Simulation summary

Pd2Sb in Cmc21, r2SCAN structure, axes a < c < b
functional: HSE06 + Boltzmann transport with a constant mean free path
remark: the same calculation in r2SCAN missed its lab check
Hall carrier density at 295 K from the absolute value of the average Hall coefficient: 2.30 ×10²² cm⁻³
Hall mobility per nm of mean free path at 295 K: 0.923 cm² V⁻¹ s⁻¹

alpha-nickel diarsenide, r2SCAN-relaxed structure, a < b < c
functional: r2SCAN + Boltzmann transport with a constant mean free path
remark: this method missed its lab check; the bands' parts of the mean Hall coefficient nearly cancel, so unequal scattering could change even its sign
Hall carrier density at 295 K from the absolute value of the average Hall coefficient: 1.70 ×10²² cm⁻³
Hall mobility per nm of mean free path at 295 K: 0.664 cm² V⁻¹ s⁻¹

MgRh<sub>6</sub>As<sub>4</sub> in P-6m2, r2SCAN-relaxed structure
functional: r2SCAN + Boltzmann transport with a constant mean free path
remark: this method missed its lab check; the bands' parts of the mean Hall coefficient nearly cancel, so unequal scattering could change even its sign
Hall carrier density at 295 K from the absolute value of the average Hall coefficient: 2.02 ×10²² cm⁻³
Hall mobility per nm of mean free path at 295 K: 1.39 cm² V⁻¹ s⁻¹

B27 titanium monosilicide, r2SCAN-relaxed structure, b < c < a
functional: HSE06 + Boltzmann transport with a constant mean free path
remark: the same calculation in r2SCAN missed its lab check
Hall carrier density at 295 K from the absolute value of the average Hall coefficient: 0.505 ×10²² cm⁻³
Hall mobility per nm of mean free path at 295 K: 3.56 cm² V⁻¹ s⁻¹

WGe<sub>2</sub> (tungsten digermanide) in Pnma, crystal structure from r2SCAN, cell edges b, a, c in order of increasing length
functional: PBEsol + Boltzmann transport with a constant mean free path
remark: the same calculation in r2SCAN missed its lab check
Hall carrier density at 295 K from the absolute value of the average Hall coefficient: 0.805 ×10²² cm⁻³
Hall mobility per nm of mean free path at 295 K: 1.28 cm² V⁻¹ s⁻¹

211 MAX phase Nb<sub>2</sub>AlC, r2SCAN-relaxed structure
functional: r2SCAN + SOC + Boltzmann transport with a constant mean free path
remark: the same calculation in r2SCAN missed its lab check; so anisotropic that a polycrystal's value can lie far from the mean
Hall carrier density at 295 K from the absolute value of the average Hall coefficient: 2.45 ×10²² cm⁻³
Hall mobility per nm of mean free path at 295 K: 1.91 cm² V⁻¹ s⁻¹

LaRh<sub>3</sub>Ga<sub>2</sub> in P6/mmm, r2SCAN-relaxed structure
functional: PBEsol + Boltzmann transport with a constant mean free path
remark: the same calculation in r2SCAN missed its lab check; may not be converged; so anisotropic that a polycrystal's value can lie far from the mean
Hall carrier density at 295 K from the absolute value of the average Hall coefficient: 1.88 ×10²² cm⁻³
Hall mobility per nm of mean free path at 295 K: 2.88 cm² V⁻¹ s⁻¹

NaSnS<sub>2</sub> in R-3m, r2SCAN-relaxed structure
functional: r2SCAN + SOC + Boltzmann transport with a constant mean free path
remark: the same calculation in r2SCAN missed its lab check; the lattice has imaginary phonons at 295 K in one or more functionals; so anisotropic that a polycrystal's value can lie far from the mean
Hall carrier density at 295 K from the absolute value of the average Hall coefficient: 6.30 ×10²² cm⁻³
Hall mobility per nm of mean free path at 295 K: 0.481 cm² V⁻¹ s⁻¹

Mo<sub>2</sub>CoB<sub>2</sub> in Immm, r2SCAN-relaxed structure, a < b < c
functional: LAK + Boltzmann transport with a constant mean free path
remark: the same calculation in r2SCAN missed its lab check
Hall carrier density at 295 K from the absolute value of the average Hall coefficient: 8.32 ×10²² cm⁻³
Hall mobility per nm of mean free path at 295 K: 0.731 cm² V⁻¹ s⁻¹

cubic Laves phase YPt<sub>2</sub>, r2SCAN-relaxed structure
functional: r2SCAN + Boltzmann transport with a constant mean free path
remark: this method missed its lab check; the bands' parts of the mean Hall coefficient nearly cancel, so unequal scattering could change even its sign
Hall carrier density at 295 K from the absolute value of the average Hall coefficient: 2.43 ×10²² cm⁻³
Hall mobility per nm of mean free path at 295 K: 1.44 cm² V⁻¹ s⁻¹

RhGa<sub>3</sub> in P4<sub>2</sub>/mnm, r2SCAN-relaxed structure
functional: r2SCAN + SOC + Boltzmann transport with a constant mean free path
remark: the same calculation in r2SCAN missed its lab check
Hall carrier density at 295 K from the absolute value of the average Hall coefficient: 1.65 ×10²² cm⁻³
Hall mobility per nm of mean free path at 295 K: 0.621 cm² V⁻¹ s⁻¹

Heusler Pd2ScAl in Fm-3m, r2SCAN structure
functional: r2SCAN + SOC + Boltzmann transport with a constant mean free path
remark: the same calculation in r2SCAN missed its lab check; the lattice has imaginary phonons at 295 K in one or more functionals
Hall carrier density at 295 K from the absolute value of the average Hall coefficient: 5.26 ×10²² cm⁻³
Hall mobility per nm of mean free path at 295 K: 1.21 cm² V⁻¹ s⁻¹

LuPtSi in Pnma, crystal structure from r2SCAN, cell edges b, a, c in order of increasing length
functional: LAK + Boltzmann transport with a constant mean free path
remark: the same calculation in r2SCAN missed its lab check; so anisotropic that a polycrystal's value can lie far from the mean
Hall carrier density at 295 K from the absolute value of the average Hall coefficient: 2.30 ×10²² cm⁻³
Hall mobility per nm of mean free path at 295 K: 1.58 cm² V⁻¹ s⁻¹

LuNi in Pnma, r2SCAN-relaxed structure, b < c < a
functional: LAK + Boltzmann transport with a constant mean free path
remark: the same calculation in r2SCAN missed its lab check; so anisotropic that a polycrystal's value can lie far from the mean
Hall carrier density at 295 K from the absolute value of the average Hall coefficient: 10.5 ×10²² cm⁻³
Hall mobility per nm of mean free path at 295 K: 0.433 cm² V⁻¹ s⁻¹

Mg3Ir in P63cm, r2SCAN structure
functional: PBEsol + Boltzmann transport with a constant mean free path
remark: the same calculation in r2SCAN missed its lab check; the mean Hall coefficient's sign depends on the scattering that is assumed
Hall carrier density at 295 K from the absolute value of the average Hall coefficient: 31.8 ×10²² cm⁻³
Hall mobility per nm of mean free path at 295 K: 0.118 cm² V⁻¹ s⁻¹

Nb<sub>3</sub>Au<sub>2</sub> in I4/mmm, r2SCAN-relaxed structure
functional: r2SCAN + SOC + Boltzmann transport with a constant mean free path
remark: the same calculation in r2SCAN missed its lab check
Hall carrier density at 295 K from the absolute value of the average Hall coefficient: 4.85 ×10²² cm⁻³
Hall mobility per nm of mean free path at 295 K: 1.03 cm² V⁻¹ s⁻¹

Re7B3 in P63mc, r2SCAN structure
functional: LAK + Boltzmann transport with a constant mean free path
remark: the same calculation in r2SCAN missed its lab check
Hall carrier density at 295 K from the absolute value of the average Hall coefficient: 7.30 ×10²² cm⁻³
Hall mobility per nm of mean free path at 295 K: 0.531 cm² V⁻¹ s⁻¹

MgPd<sub>2</sub> in Pnma, crystal structure from r2SCAN, cell edges b, a, c in order of increasing length
functional: r2SCAN + Boltzmann transport with a constant mean free path
remark: this method missed its lab check; so anisotropic that a polycrystal's value can lie far from the mean
Hall carrier density at 295 K from the absolute value of the average Hall coefficient: 1.95 ×10²² cm⁻³
Hall mobility per nm of mean free path at 295 K: 1.75 cm² V⁻¹ s⁻¹

LaNiIn<sub>4</sub> in Cmcm, at the r2SCAN equilibrium geometry, lattice constants ordered a < c < b
functional: LAK + Boltzmann transport with a constant mean free path
remark: the same calculation in r2SCAN missed its lab check
Hall carrier density at 295 K from the absolute value of the average Hall coefficient: 2.37 ×10²² cm⁻³
Hall mobility per nm of mean free path at 295 K: 1.32 cm² V⁻¹ s⁻¹

Pd7Ga3 in C2/m, r2SCAN structure, axes b < c < a
functional: LAK + Boltzmann transport with a constant mean free path
remark: the same calculation in r2SCAN missed its lab check; so anisotropic that a polycrystal's value can lie far from the mean
Hall carrier density at 295 K from the absolute value of the average Hall coefficient: 15.3 ×10²² cm⁻³
Hall mobility per nm of mean free path at 295 K: 0.221 cm² V⁻¹ s⁻¹

ScPdGa in Pnma, crystal structure from r2SCAN, cell edges b, a, c in order of increasing length
functional: r2SCAN + Boltzmann transport with a constant mean free path
remark: this method missed its lab check; the bands' parts of the mean Hall coefficient nearly cancel, so unequal scattering could change even its sign; so anisotropic that a polycrystal's value can lie far from the mean
Hall carrier density at 295 K from the absolute value of the average Hall coefficient: 6.97 ×10²² cm⁻³
Hall mobility per nm of mean free path at 295 K: 0.679 cm² V⁻¹ s⁻¹

LiSr<sub>2</sub>Ge<sub>3</sub> in Fddd, r2SCAN-relaxed structure, a < b < c
functional: r2SCAN + SOC + Boltzmann transport with a constant mean free path
remark: the same calculation in r2SCAN missed its lab check; its Fermi surface is small, so slight doping could change this greatly; so anisotropic that a polycrystal's value can lie far from the mean
Hall carrier density at 295 K from the absolute value of the average Hall coefficient: 0.293 ×10²² cm⁻³
Hall mobility per nm of mean free path at 295 K: 1.24 cm² V⁻¹ s⁻¹

ScAuAl in P-62c, r2SCAN-relaxed structure
functional: LAK + Boltzmann transport with a constant mean free path
remark: the same calculation in r2SCAN missed its lab check; so anisotropic that a polycrystal's value can lie far from the mean
Hall carrier density at 295 K from the absolute value of the average Hall coefficient: 0.539 ×10²² cm⁻³
Hall mobility per nm of mean free path at 295 K: 4.34 cm² V⁻¹ s⁻¹

MgPt<sub>5</sub>P in P4/mmm, r2SCAN-relaxed structure
functional: r2SCAN + Boltzmann transport with a constant mean free path
remark: this method missed its lab check
Hall carrier density at 295 K from the absolute value of the average Hall coefficient: 1.46 ×10²² cm⁻³
Hall mobility per nm of mean free path at 295 K: 2.82 cm² V⁻¹ s⁻¹

Pd<sub>2</sub>Ga in Pnma, crystal structure from r2SCAN, cell edges b, a, c in order of increasing length
functional: LAK + Boltzmann transport with a constant mean free path
remark: the same calculation in r2SCAN missed its lab check
Hall carrier density at 295 K from the absolute value of the average Hall coefficient: 10.1 ×10²² cm⁻³
Hall mobility per nm of mean free path at 295 K: 0.487 cm² V⁻¹ s⁻¹

Li<sub>2</sub>Ga in Cmcm, r2SCAN-relaxed structure, c < a < b
functional: PBEsol + Boltzmann transport with a constant mean free path
remark: the same calculation in r2SCAN missed its lab check
Hall carrier density at 295 K from the absolute value of the average Hall coefficient: 4.17 ×10²² cm⁻³
Hall mobility per nm of mean free path at 295 K: 0.985 cm² V⁻¹ s⁻¹

Nb<sub>4</sub>B<sub>3</sub>C<sub>2</sub> in Cmcm, r2SCAN-relaxed structure, c < a < b
functional: HSE06 + Boltzmann transport with a constant mean free path
remark: the same calculation in r2SCAN missed its lab check; so anisotropic that a polycrystal's value can lie far from the mean
Hall carrier density at 295 K from the absolute value of the average Hall coefficient: 1.18 ×10²² cm⁻³
Hall mobility per nm of mean free path at 295 K: 2.46 cm² V⁻¹ s⁻¹

BaRu3Sn6 in Cmcm, r2SCAN structure, axes c < a < b
functional: r2SCAN + Boltzmann transport with a constant mean free path
remark: this method missed its lab check; so anisotropic that a polycrystal's value can lie far from the mean
Hall carrier density at 295 K from the absolute value of the average Hall coefficient: 0.904 ×10²² cm⁻³
Hall mobility per nm of mean free path at 295 K: 1.90 cm² V⁻¹ s⁻¹

SrAs3 in C2/m, r2SCAN structure, axes c < b < a
functional: HSE06 + Boltzmann transport with a constant mean free path
remark: the same calculation in r2SCAN missed its lab check; without dispersion, so weakly bound layers or chains may lie too far apart; its Fermi surface is small, so slight doping could change this greatly; this method found a gap on its coarse mesh, which may be false; the mean Hall coefficient's sign depends on the scattering that is assumed; so anisotropic that a polycrystal's value can lie far from the mean
Hall carrier density at 295 K from the absolute value of the average Hall coefficient: 0.0154 ×10²² cm⁻³
Hall mobility per nm of mean free path at 295 K: 1.88 cm² V⁻¹ s⁻¹

SrZnSb<sub>2</sub> in Pnma, r2SCAN-relaxed structure, b < c < a
functional: r2SCAN + SOC + Boltzmann transport with a constant mean free path
remark: the same calculation in r2SCAN missed its lab check; without dispersion, so weakly bound layers or chains may lie too far apart; its Fermi surface is small, so slight doping could change this greatly
Hall carrier density at 295 K from the absolute value of the average Hall coefficient: 0.0258 ×10²² cm⁻³
Hall mobility per nm of mean free path at 295 K: 5.12 cm² V⁻¹ s⁻¹

Ca<sub>3</sub>Al<sub>2</sub>Si<sub>2</sub> in Immm, r2SCAN-relaxed structure, a < b < c
functional: r2SCAN + Boltzmann transport with a constant mean free path
remark: this method missed its lab check; so anisotropic that a polycrystal's value can lie far from the mean
Hall carrier density at 295 K from the absolute value of the average Hall coefficient: 2.74 ×10²² cm⁻³
Hall mobility per nm of mean free path at 295 K: 0.606 cm² V⁻¹ s⁻¹

Pt<sub>5</sub>HgP in P4/mmm, r2SCAN-relaxed structure
functional: r2SCAN + Boltzmann transport with a constant mean free path
remark: this method missed its lab check
Hall carrier density at 295 K from the absolute value of the average Hall coefficient: 1.61 ×10²² cm⁻³
Hall mobility per nm of mean free path at 295 K: 2.49 cm² V⁻¹ s⁻¹